With MACE-MPA-0+D3(BJ) (machine-learned potential), we obtain for orthorhombic Ba6HfSn3O14 in Amm2, No. 38 a V/N of 15.7 Å³/atom.
With MACE-MPA-0 (machine-learned potential), we obtain for Ta4NbC4 in I4/m a Hill shear modulus of 163.4 GPa, a Young's modulus (Voigt–Reuss–Hill average) of 414.2 GPa, an elastic stiffness c11 of 502.0 GPa, an elastic stiffness c12 of 173.1 GPa, an elastic stiffness c13 of 172.6 GPa and an elastic stiffness c33 of 641.9 GPa.
With MS-B86bl, we obtain for monoclinic Mn2CoS2O4 in Cm, No. 8 a magnetization M of 0.58 μ_B/atom.
Calculations on cubic TiTaNbCo in F-43m, No. 216 with PBEsol yield a V/N of 15.0 Å³/atom.
With mBEEF, we obtain for triclinic Ge8H26Al2N4 in P-1, No. 2 (remark: doubtful: it includes the strain energy of another functional's geometry) an E_f of -0.05 eV/atom.
With MACE-MPA-0 (machine-learned potential), we obtain for tetragonal Rb3TcO4 in I-42m, No. 121 (+2% uniaxial strain along [100]) a V/N of 22.4 Å³/atom.
With r2SCAN+D3(BJ), we obtain for orthorhombic NaNCO in Cmcm, No. 63 (at 8 GPa) a V/N of 11.5 Å³/atom.
Calculations on fluorite-type AuIn2 (+5.4% shear strain between [001] and [110]) with r2SCAN+SOC (remark: doubtful: the k-mesh, or the interpolation on it, may be too coarse) yield a density of electronic states g(E) within roughly 0.2 eV on either side of the Fermi level of 0.330 states/eV per atom and a mean Fermi velocity ⟨vF⟩ of 11.17 10⁵ m/s.
Calculations on monoclinic FeCo3Pt3 in Cm, No. 8 with MACE-MPA-0 (machine-learned potential) yield a K0 of 220 GPa.
With PET-OMat-S (machine-learned potential), we obtain for monoclinic Cs2Cu2CrTe4 in C2/m, No. 12 a K0 of 26 GPa.
With r2SCAN, we obtain for trigonal Ta2NbSiC4 in P3m1, No. 156 a unit-cell edge length a of 3.297 Å, a unit-cell edge length c of 11.21 Å, a mass density of 8.349 g/cm³ and an average nearest-neighbor distance of 2.011 Å.
Calculations on orthorhombic CoNiPd4 in Amm2, No. 38 with r2SCAN yield a mass density of 10.79 g/cm³, an average nearest-neighbor distance of 2.615 Å, a unit-cell edge length a of 4.475 Å, a cell length b of 2.719 Å, a unit-cell edge length c of 13.74 Å and a Co-site bond length averaged over the 12 nearest neighbours of 2.699 Å.
Calculations on hexagonal Hf4MgC2As in P-6m2, No. 187 (+1.6% uniaxial strain along [0001], other dimensions held) with SevenNet-l3i5 (machine-learned potential) yield a strain energy per atom of 1.644 meV per atom and a uniaxial stress (+ tensile, − compressive) of 1.890 GPa.
Calculations on tetragonal Fe3SnCd2 in P4/mmm, No. 123 with PBEsol yield a K0 of 101 GPa.
With PBEsol, we obtain for Au2CoSn in Fm-3m (remark: not the ground state) a calculated electronic band gap of 0.00 eV.
With HSE06, we obtain for monoclinic Rh3PtCu4 in P2/m, No. 10 a density of electronic states g(E) within roughly 0.2 eV on either side of the Fermi level of 0.372 states/eV per atom.
With HSE06, we obtain for cubic Ti3GaC in Pm-3m, No. 221 (-1.5% biaxial strain in the (001) plane) a calculated electronic band gap of 0.00 eV.
Calculations on rhombohedral Pb2Zn5S4Se3 in R3m, No. 160 with r2SCAN yield an electron effective mass m* of 0.92 m_0.
With OFR2, we obtain for cubic Ta3Hg in Pm-3n, No. 223 a calculated electronic band gap of 0.00 eV.
With PBEsol, we obtain for TlAsP2Te6 in P21 an average distance from the Te site to its first coordination shell of 2.592 Å.
With HSE06, we obtain for monoclinic Rb2Li2RhO4 in C2/m, No. 12 a magnetization M of 0.11 μ_B/atom.
Calculations on BAl4N2P3 in I-4m2 with r2SCAN yield an E_f of -0.77 eV/atom.
With mBEEF, we obtain for hexagonal MoReS4 in P-6m2, No. 187 (on the lattice of MoReSe4) a density of electronic states g(E) within roughly 0.2 eV on either side of the Fermi level of 0.417 states/eV per atom.
With PBEsol, we obtain for Co3Zn2B2 in Cmmm (on the lattice of Co3Al2B2) an aggregate compressional wave velocity VP of 5.925 km/s, a transverse wave speed cT in a polycrystalline solid of 3.020 km/s and a Debye temperature derived from elastic moduli of 474.8 K.
Calculations on monoclinic cesium hexachlorotantalate(V) in C2/m, No. 12 with HSE06 yield a calculated minimum direct band gap of 4.135 eV.
With evGW0@r2SCAN, we obtain for triclinic KNbI5Cl in P1, No. 1 a calculated electronic band gap of 1.91 eV.
When MnTe (P63/mmc) is measured, the optical gap is 1.3 eV (NiAs type, bulk, p-d transition). With r2SCAN, we obtain for MnTe in P63/mmc a calculated electronic band gap of 0.24 eV.
With PBEsol, we obtain for monoclinic Sn3Si3C4Ge2 in Cm, No. 8 (-1.6% biaxial strain in the (001) plane) a V/N of 16.0 Å³/atom.
With MACE-MPA-0 (machine-learned potential), we obtain for tetragonal Gd2MnIr4As3 in P-4m2, No. 115 a lowest ω_opt(Γ) (< 0 if imaginary) of 48.29 cm⁻¹.
Calculations on monoclinic C5H8O3S2 in P2_1/c, No. 14 with HSE06+D3 yield a calculated minimum direct band gap of 4.229 eV.
Calculations on β-moly disilicide in P6_222, No. 180 (-3% uniaxial strain along [0001]) with SOGGA11 (remark: doubtful: the gap is so narrow that the bands may be crossed or inverted) yield a calculated electronic band gap of 0.09 eV.
Calculations on cubic AuGeSb in F-43m, No. 216 (+3% uniaxial strain along [110], other dimensions held) with HSE12s yield a density of electronic states g(E) within roughly 0.2 eV on either side of the Fermi level of 0.208 states/eV per atom and a mean Fermi velocity ⟨vF⟩ of 8.489 10⁵ m/s.